Simulation summary

r2SCAN+DMFT at 600 K with no U on the anions, paramagnetic, at long wavelengths gives titanium tantalum oxide (TiTaO4) (space group Pc) (double counting: following, bands: r2scan, kelvin: 600, wavelength: 633) a static electronic refractive index (DFT+DMFT) of 2.89. PBEsol+DMFT at 600 K with no U on the anions, paramagnetic, at long wavelengths gives MnFe2O5 (space group Pnnm) a static electronic refractive index (DFT+DMFT) of 2.27. r2SCAN+DMFT at 600 K with no U on the anions, paramagnetic, at long wavelengths gives vanadium tungsten oxide (VWO4) (space group I41md) a static electronic refractive index (DFT+DMFT) of 2.90. r2SCAN+DMFT at 600 K with no U on the anions, paramagnetic, at long wavelengths gives nickel chromium oxide (NiCrO4) (space group Cmcm) (double counting: following, bands: r2scan, kelvin: 600, wavelength: 633) a static electronic refractive index (DFT+DMFT) of 2.40. PBEsol+DMFT at 600 K with no U on the anions, paramagnetic, at long wavelengths gives iron molybdenum oxide (FeMoO4) (space group P-1) (double counting: following, bands: pbesol, kelvin: 600, wavelength: 633) a static electronic refractive index (DFT+DMFT) of 2.67. r2SCAN+DMFT at 600 K with no U on the anions, paramagnetic, at long wavelengths predicts that monoclinic LuNiO3 (double counting: following, bands: r2scan, kelvin: 600, wavelength: 633) has a static electronic refractive index (DFT+DMFT) of 3.63. r2SCAN+DMFT at 600 K with no U on the anions, paramagnetic, at long wavelengths gives cobalt gallium rhodium sulfide (Co2GaRh3S8) (space group R-3m) (double counting: following, bands: r2scan, kelvin: 600, wavelength: 633) a static electronic refractive index (DFT+DMFT) of 3.82. PBEsol+DMFT at 600 K with no U on the anions, paramagnetic, at long wavelengths gives manganese tantalum oxide (Mn3Ta6O11) (space group P-3m1) (double counting: following, bands: pbesol, kelvin: 600, wavelength: 633) a static electronic refractive index (DFT+DMFT) of 3.05. r2SCAN+DMFT at 600 K with no U on the anions, paramagnetic, at long wavelengths gives tantalum vanadium oxide (TaVO4) (space group Cmmm) (double counting: following, bands: r2scan, kelvin: 600, wavelength: 633) a static electronic refractive index (DFT+DMFT) of 2.45. r2SCAN+DMFT at 600 K with no U on the anions, paramagnetic, at long wavelengths gives NiScO3 (space group P21/c) (double counting: following, bands: r2scan, kelvin: 600, wavelength: 633) a static electronic refractive index (DFT+DMFT) of 3.52. r2SCAN+DMFT at 600 K with no U on the anions, paramagnetic, at long wavelengths predicts that magnesium gallium chromium oxide (MgGaCrO4) (space group P4122) has a static electronic refractive index (DFT+DMFT) of 2.06. r2SCAN+DMFT at 600 K with U = 4 eV and no U on the anions, paramagnetic, at long wavelengths predicts that trirutile Ta2VO6 (u: 4.0, double counting: following, bands: r2scan, kelvin: 600, wavelength: 633) has a static electronic refractive index (DFT+DMFT) of 2.34.